Computed values

With DFT (PBEsol), we obtain for tetragonal MnCdZn2 (No. 139) an E_f of 0.16 eV atom⁻¹.

With DFT (PBEsol), we obtain for HfAu4Cd (C2/m) a density of 16.55 g/cm^3, an average nearest-neighbor distance of 2.854 Å, a length of lattice vector a of 9.322 Å, a unit-cell edge length b of 3.546 Å, a c of 7.020 Å and a conventional-cell β of 111.2 deg.

With rigid-ion Morse (force field), we obtain for tetragonal Mg2ZnO3 (No. 139) an average volume per atom of 9.4 Å³/atom.

With DFT (PBEsol), we obtain for orthorhombic Rh5Ni (No. 65) an E_f of 0.04 eV atom⁻¹.

With r2SCAN+rVV10, we obtain for trigonal ZrMo3Se2Te6 (No. 156) (same cell size and shape as TiMo3Se2Te6) an electronic DOS in a window of about ±0.4 eV centered on the Fermi energy of 0.261 states/eV per atom.

Calculations on Ta3Cr2 (I4/mmm) with DFT (PBEsol) yield an average volume per atom of 15.0 Å³/atom.

Calculations on rhombohedral La2Co2Sn (No. 166) with rev-vdW-DF2 yield an electronic DOS in a window of about ±0.2 eV centered on the Fermi energy of 1.053 states/eV per atom.

Calculations on PuPb (Cmmm) with DFT (PBEsol) yield a Hill-averaged Poisson ratio of 0.315, a polycrystalline longitudinal sound velocity of 2.652 km s⁻¹, a polycrystalline shear wave velocity of 1.377 km s⁻¹ and a θD from elastic constants of 154.0 K.

Calculations on cubic Ba2PtNiS6 (No. 225) (under 2 GPa pressure) with TM yield an average volume per atom of 20.4 Å³/atom.

Calculations on rhombohedral C3H12GaN (No. 160) (under 8 GPa pressure) with r2SCAN+D3(BJ) yield a lowest zone-centre optic mode frequency (negative when imaginary) of -258.3 1/cm.

Calculations on triclinic C3S8 (No. 2) (under 1 GPa pressure) with rVV10 yield a lowest zone-centre optic mode frequency (negative when imaginary) of 43.28 1/cm.

Calculations on tetragonal SrHg2Ga2 (No. 129) (same cell size and shape as SrAu2Ga2) with DFT (r2SCAN) yield an electronic DOS in a window of about ±0.2 eV centered on the Fermi energy of 0.336 states/eV per atom.